Calculated properties

- Sr₂Mg₆Sn₃ (space group P31m): r2SCAN+rVV10 N(E) within ~0.4 eV of EF 0.303 states/eV per atom
- VTe₂H (space group R3m), freestanding sheet, 2 ML: TASK hole effective mass (harmonic mean over directions) 0.346 mₑ
- Pb₃Se₂Te (112̄0) surface (space group P3̄m1), 6.6 Å thin film: HSE calculated band-gap energy 0.27 eV
- Cs₂NbOCl₅ (space group I4mm), neutral Cs monovacancy (V_{Cs}), 36-atom simulation cell: r²SCAN average nearest-neighbor outward relaxation at the defect site 0.061 Å, maximum atomic displacement in the host lattice 0.214 Å
- zircon-type ZrSiO₄, Ir on the Zr site (Ir_{Zr}), sublattice concentration 1/6: GGA-PBEsol net μ_spin per cell 0.999 μB, largest on-site spin moment 0.664 μB
- Zr₂WTi₂C₅ (space group R3m), P on the C site (P_{C}) (next to 3 Ti and 3 W), sublattice concentration 1/20: GGA-PBEsol ΔE_sub 0.09 eV
- CsRbV₂N₄ (space group F4̄3m): optB86b-vdW (remark: doubtful) hole effective mass (harmonic mean over directions) 0.257 mₑ
- Ti₅AlPb₂ (101) surface (space group I4/mcm), 9.3 Å thin film: HSE (remark: doubtful: it includes the strain energy of another functional's geometry) surface energy per unit area 1.62 J/m2
- Sr5Mg4Zn (space group P4/mmm), (101) surface, 8.0 Å film: HSE calculated band-gap energy 0.00 eV
- HfNbMnCo (space group F4̄3m), neutral Hf monovacancy (V_{Hf}), 32-atom simulation cell: r²SCAN N(E) within ~0.4 eV of EF 0.542 states/eV per atom, spin polarisation near the Fermi level 41.59 %, net μ_spin per cell 6.159 μB, largest on-site spin moment 1.387 μB
- CaY₂In₉ (space group P4/mmm), neutral O interstitial defect (Oᵢ), relative to the pure elements, supercell of 24 atoms: GGA-PBEsol ΔEf -2.56 eV
- Sc₂SbTe (space group R3m), neutral Sc monovacancy (V_{Sc}) (site 1 of 2), 28-atom simulation cell: TASK N(E) within ~0.4 eV of EF 0.421 states/eV per atom
- Hf₃Co₂Ga₄ (space group P3): HSE N(E) within ~0.4 eV of EF 0.343 states/eV per atom
- FeCoGa (100) surface (space group I4mm), 7.1 Å thin film: MACE-MPA-0 (machine-learned potential) surface energy per unit area 1.99 J/m2
- Bi₄P₄TeS₃ (space group Pm): r²SCAN (remark: doubtful: it includes the strain energy of another functional's geometry) formation energy per atom -0.03 eV/atom
- Fe₄PdNi₅ (110) surface (space group Pmmm), 4.1 Å thin film: r²SCAN (remark: doubtful: it includes the strain energy of another functional's geometry) surface energy per unit area 2.05 J/m2